Q: What does GGA-PBEsol give for a Si dopant on a Ge site (Si_Ge) in hexagonal MnCoGe (space group P63/mmc, No. 194) (1 in every 12 substituted)?
A: The substitution energy is -0.7 eV.

Q: What does r²SCAN give for BeZnS2 (space group Pmn21)?
A: The volume is 17 A^3/atom.

Q: What does HSE give for the (010) surface of Na5Cl4Br (space group C2/m) (6.0 Å film)?
A: The computed minimum vertical band gap is 4.990 eV.

Task: estimate the r²SCAN result for Ti4GaC2Se (space group P-6m2, No. 187).
Answer: density of states within about 0.2 eV of the Fermi energy 0.259 states/eV per atom

Task: estimate the GGA-PBEsol result for the (110) facet of Ir2Si (space group Fm-3m, No. 225) (d_slab = 11.9 Å) (remark: doubtful).
Answer: density of states within about 0.2 eV of the Fermi energy 0.813 states/eV per atom

Q: What does PET-OMat-S (machine-learned potential) give for Co4Pd8NiPt3 (space group R3m, No. 160)?
A: The volume is 14 A^3/atom.

Task: estimate the r2SCANh result for ordered ZnZr0.5Ti1.5O5 (space group Cm, No. 8).
Answer: computed E_gap 4.0 eV

Q: What does HSE give for neutral interstitial O (O_i) in MoPd2Au2 (space group P-3m1, No. 164) (35-atom simulation cell)?
A: The density of states within about 0.4 eV of the Fermi energy is 0.519 states/eV per atom.

Task: estimate the HSE result for YSc7N8 (space group P4/mmm, No. 123).
Answer: computed largest spacing between adjacent energy levels near the Fermi level 0.879 eV and computed HOMO-LUMO gap 0.879 eV

Task: estimate the r²SCAN result for the (001) surface of YCo4Sn2Ge4 (space group I-42m) (4.2 Å film).
Answer: computed E_gap 0.0 eV

Q: What does HSE give for a (110)-cut slab of YZr2Ga (around 8 Å in thickness, indices relative to the ordered structure's axes, outermost Zr exchanged for Ti)?
A: The density of states within about 0.2 eV of the Fermi energy is 0.557 states/eV per atom, the spin polarization near E_F is 13.46 % and the largest local magnetic moment (spin contribution) is 1.194 μB.

Q: What does MACE-MPA-0 (machine-learned potential) give for neutral interstitial O (O_i) in Cu3ZnTe4 (space group P-43m, No. 215) (32-atom cell, chemical potentials of the pure elements)?
A: The E_f is -1.1 eV.

Q: What does GGA-PBEsol give for the (10-10) surface of Rh2In2Sn (space group P-3m1) (7.7 Å film)?
A: The density of states within about 0.2 eV of the Fermi energy is 0.544 states/eV per atom.

Task: estimate the r²SCAN result for a Ni dopant on a Pd site (Ni_Pd) in CaYRhPd (space group F-43m, No. 216) (1 in every 8 substituted).
Answer: density of states within about 0.4 eV of the Fermi energy 0.441 states/eV per atom

Task: estimate the r²SCAN result for neutral interstitial In (In_i) in Ag12CuIn3 (space group P4/mmm, No. 123) (32-atom simulation cell).
Answer: largest displacement of a host atom 1.275 Å

Task: estimate the HISS result for the (11-20) facet of InBiO2 (space group R-3m, No. 166) (d_slab = 8.4 Å).
Answer: electron work function 3.9 eV

Task: estimate the Stillinger-Weber (force field) result for Cd4ZnHgSe5Te (space group Cm, No. 8).
Answer: volume 28 A^3/atom

Q: What does LAK give for neutral interstitial Li (Li_i) in SnGeSiO6 (space group P312, No. 149) (27-atom cell, chemical potentials of the pure elements) (remark: doubtful: it includes the strain energy of another functional's geometry)?
A: The E_f is 0.5 eV.

Task: estimate the r2SCAN+rVV10 result for a neutral B-on-Al antisite in Fe6Al2B (space group P-62m) (27-atom cell, from the pure elements).
Answer: E_f 0.8 eV

Task: estimate the r²SCAN result for the (010) facet of ordered Ga0.5Al0.5N (space group Pna21, No. 33) (d_slab = 9.4 Å).
Answer: E_vac − E_VBM 6.0 eV

Task: estimate the PET-OMAD-S (machine-learned potential) result for La2Rh2Bi (space group P4/mbm, No. 127).
Answer: compression modulus 86 GPa

Task: estimate the GGA-PBEsol result for Au2Ag3Cu2 (space group Cmmm, No. 65).
Answer: volume 15 A^3/atom

Task: estimate the HSE result for Hg2Zn3SeS2Te2 (space group Cm).
Answer: volume 26 A^3/atom

Task: estimate the r2SCAN0 result for ordered In0.2Al0.8As0.4Sb0.6 (space group R3m, No. 160).
Answer: computed largest spacing between adjacent energy levels near the Fermi level 1.370 eV and computed HOMO-LUMO gap 1.370 eV

Q: What does GGA-PBEsol give for the neutral In vacancy (V_In) (site 4 of 5) in In5Ga2P5As2 (space group Imm2, No. 44) (28-atom cell, chemical potentials of the pure elements)?
A: The E_f is 4.1 eV.

Q: What does AM05 give for a Ga dopant on an Au site (Ga_Au) (site 4 of 4) in Au9CuIn2 (space group P4/mmm, No. 123) (1 in every 18 substituted) (remark: doubtful: it includes the strain energy of another functional's geometry)?
A: The substitution energy is -0.1 eV.

Task: estimate the r²SCAN result for a Ba dopant on a La site (Ba_La) (site 1 of 2) in MgLa3In12 (space group P4/mmm, No. 123) (1 in every 6 substituted).
Answer: substitution energy 1.1 eV

Q: What does r²SCAN give for Sc2ZnAl2 (space group P4/mbm)?
A: The unit-cell parameter a is 6.570 Å, the lattice constant c is 4.406 Å, the calculated density is 3.654 g/cm3, the mean nearest-neighbor separation is 2.667 Å and the minimum nearest-neighbour distance is 2.543 Å.

Task: estimate the HSE result for ordered SrSi0.25Ge0.75F (space group Pm, No. 6).
Answer: computed E_gap 1.2 eV

Q: What does DFT-LDA give for a Cd dopant on a Ga site (Cd_Ga) in Zn2GaNO2 (space group Cmc21, No. 36) (1 in every 6 substituted)?
A: The computed largest spacing between adjacent energy levels near the Fermi level is 0.663 eV and the computed HOMO-LUMO gap is 0.000 eV.

Task: estimate the HSE result for rock-salt scandium monoselenide (space group Fm-3m, No. 225) (remark: doubtful: it includes the strain energy of another functional's geometry).
Answer: formation energy -1.7 eV per atom

Q: What does HSE give for Mg3ZnN (space group Pm-3m, No. 221)?
A: The compression modulus is 75 GPa.